| crystal | symmetry | case | theory | remark | result |
|---|---|---|---|---|---|
| orthorhombic Ti₅In₂Bi | Fmmm, No. 69 | - | GGA-PBEsol | - | mean density of states in a window of roughly ±0.4 eV centred on E_F 0.993 states/eV per atom |
| rhombohedral Al₃PO₇ | R3m, No. 160 | neutral oxygen vacancy (3-fold site), 33-atom host supercell, chemical potentials taken from the elemental phases | r²SCAN | doubtful | defect formation energy 7.55 eV |
| monoclinic Pb₄Sn₃Se₂Te₅ | Cm, No. 8 | neutral tellurium vacancy (site 3 of 5), 42-atom host supercell, chemical potentials taken from the elemental phases | HSE | doubtful: it includes the strain energy of another functional's geometry | defect formation energy 2.18 eV |
| trigonal Pt₂Ni₃Sn₄ | P3m1, No. 156 | - | r²SCAN | - | average volume per atom 17.4 Å3/atom |